formula  case  functional  remark  result
CH₃C(C)OH* → CH₂C(C)OH* + H* on Rh(211)  -  RPBE//rev-vdW-DF2  -  activation energy from the adsorbed reactant 0.58 eV
MoF₃* → MoF₂* + F* on the Si-terminated Mo₃Si(110) surface  -  optB88-vdW//rev-vdW-DF2  the same calculation in rev-vdW-DF2 missed its lab check; further bonds break past the saddle  activation energy from the adsorbed reactant 0.10 eV
the reaction Al(N(CH3)3)* → Al* + N(CH3)3* on Al/Rh-terminated RhAl(110)  -  RPBE//rev-vdW-DF2  -  activation energy from the adsorbed reactant 1.06 eV
the reaction CH3OH* → CH3* + OH* on Si-terminated C49-TiSi2(021) (axes a < c < b)  -  rev-vdW-DF2  this method missed its lab check; a structure isn't fully relaxed; a lower path, on which other bonds change too, may exist  activation energy from the adsorbed reactant 0.69 eV; apparent activation barrier, referenced to the gas-phase reactant 0.18 eV
CH₃CH₂C(O)CCHCCHCH* dissociation into CH₃CH₂C(O)CCHC* and C₂H₂* on Mo(110)  -  rev-vdW-DF2  this method missed its lab check; the barrier may be too low, as DFT didn't follow the whole path  activation energy from the adsorbed reactant 0.60 eV
dissociation of adsorbed SiHCl into adsorbed SiH and Cl on the Co/Si-terminated CoSi(100) surface  -  RPBE//rev-vdW-DF2  -  activation energy from the adsorbed reactant 0.20 eV
AlF₂* → AlF* + F* on Ru(0001)  -  r²SCAN+rVV10//rev-vdW-DF2  the same calculation in rev-vdW-DF2 missed its lab check  activation energy from the adsorbed reactant 1.01 eV
the reaction CH2NH2* → CH2* + NH2* on Al-terminated Al3Ta(110)  -  RPBE//rev-vdW-DF2  -  activation energy from the adsorbed reactant 1.53 eV
the reaction cyclo[C(CH2)CHCHCHCH]* → cyclo[C(CH2)CCHCHCH]* + H* on Si-terminated PtSi(011) (axes b < a < c)  -  optB88-vdW//rev-vdW-DF2  the same calculation in rev-vdW-DF2 missed its lab check; only an estimate, as no saddle converged  activation energy from the adsorbed reactant 1.59 eV; apparent activation barrier, referenced to the gas-phase reactant -1.17 eV
Ir(CH₂CHCH₂)₂* → Ir(CH₂CHCH₂)(CH₂CCH₂)* + H* on Ir(111)  -  optB88-vdW//rev-vdW-DF2  the same calculation in rev-vdW-DF2 missed its lab check; the barrier may be far too high, as the path may not begin at the reactant's lowest pose  activation energy from the adsorbed reactant 0.60 eV
scission of surface-bound CH₂C into surface-bound CH₂ and a carbon adatom on the Si termination of TaSi₂(101̄2)  -  optB88-vdW//rev-vdW-DF2  the same calculation in rev-vdW-DF2 missed its lab check  activation energy from the adsorbed reactant 1.07 eV
CH₃CH₂O* → CH₃CHO* + H* on Co(0001)  -  RPBE//rev-vdW-DF2  -  activation energy from the adsorbed reactant 1.04 eV
cleavage of hydrogen from surface-bound CH₃CH(CH₃)CH₃, with CH₃C(CH₃)CH₃ and H both staying adsorbed, on tetragonal WSi₂(112) terminated by silicon  -  rev-vdW-DF2  this method missed its lab check  activation energy from the adsorbed reactant 1.35 eV; apparent activation barrier, referenced to the gas-phase reactant 0.94 eV
reaction Mo((CH3)3CN)2* → Mo(CH3C(CH2)(CH3)N)((CH3)3CN)* + H* on Mo/N-terminated β-Mo2N(001)  -  rev-vdW-DF2  this method missed its lab check; the program warned about an electronic state  activation energy from the adsorbed reactant 0.84 eV
reaction C2H6* → 2 CH3* on Al-terminated γ-TiAl(110)  -  r²SCAN+rVV10//rev-vdW-DF2  the same calculation in rev-vdW-DF2 missed its lab check; the slab's lower magnetic state isn't used  activation energy from the adsorbed reactant 2.97 eV; apparent activation barrier, referenced to the gas-phase reactant 2.78 eV
fragmentation of adsorbed SiH₃SiH₂SiH₂ into SiH₃SiH₂ and SiH₂ adspecies on Si-terminated Mo₅Si₃(110)  -  rev-vdW-DF2  this method missed its lab check; a bond is so stretched that an adsorbate may be little more than its pieces  activation energy from the adsorbed reactant 0.42 eV
reaction Ru(dmbd)(CO)* → Ru(CO)* + dmbd* on Ru/Si-terminated CsCl-type RuSi(110)  dmbd: 2,3-dimethylbutadiene  optB88-vdW//rev-vdW-DF2  the same calculation in rev-vdW-DF2 missed its lab check  activation energy from the adsorbed reactant 1.79 eV
the reaction Al(N(CH3)2)(Me-amd)* → Al(N(CH3)2)* + Me-amd* on Al-terminated θ-CuAl2(001)  Me-amd: N,N'-dimethylacetamidinate  rev-vdW-DF2  this method missed its lab check  activation energy from the adsorbed reactant 0.67 eV
the reaction Ta(CH3O)3(NH3)* → Ta(CH3O)2(NH3)* + CH3O* on N-terminated ε-TaN(10-11)  -  RPBE//rev-vdW-DF2  -  activation energy from the adsorbed reactant 0.03 eV
cyclo[C(CHCH₃)CHCHCHCH]* ⟶ cyclo[C(CHCH₂)CHCHCHCH]* + H* on RuAl(100) with Al termination  -  r²SCAN+rVV10//rev-vdW-DF2  the same calculation in rev-vdW-DF2 missed its lab check  activation energy from the adsorbed reactant 1.45 eV; apparent activation barrier, referenced to the gas-phase reactant -1.18 eV
dissociation of adsorbed CH₃CN into adsorbed CH₂CN and H on the Ni/Si-terminated NiSi(111) surface  -  r²SCAN+rVV10//rev-vdW-DF2  the same calculation in rev-vdW-DF2 missed its lab check  activation energy from the adsorbed reactant 1.05 eV; apparent activation barrier, referenced to the gas-phase reactant -1.08 eV
decomposition CH₃NCH₂* → CH₃NCH* + H* over Si-terminated IrSi(011), indexed with b < a < c  -  rev-vdW-DF2  this method missed its lab check  activation energy from the adsorbed reactant 0.35 eV; apparent activation barrier, referenced to the gas-phase reactant -1.35 eV
splitting of surface-bound CCCC into 2 surface-bound C2 fragments on aluminum-terminated Al₃Ti(110)  -  RPBE//rev-vdW-DF2  -  activation energy from the adsorbed reactant 0.86 eV
Al–amidinate cleavage in adsorbed [MeC(NMe)2]AlI yielding surface-bound AlI and MeC(NMe)2 fragments on Al/Ni-terminated NiAl(110)  Me-amd: N,N'-dimethylacetamidinate  optB88-vdW//rev-vdW-DF2  the same calculation in rev-vdW-DF2 missed its lab check; only an estimate, as no saddle converged; the top lies below the separated reactants or products  activation energy from the adsorbed reactant 0.53 eV